the reaction HI* + Br* → HBr* + I* on Mo(110) precovered with 6.2 I per nm² (1.12 nm² cell) was studied in rev-vdW-DF2 (remark: not checked against measurements), where its energy of reaction with all species adsorbed separately equals -0.02 eV.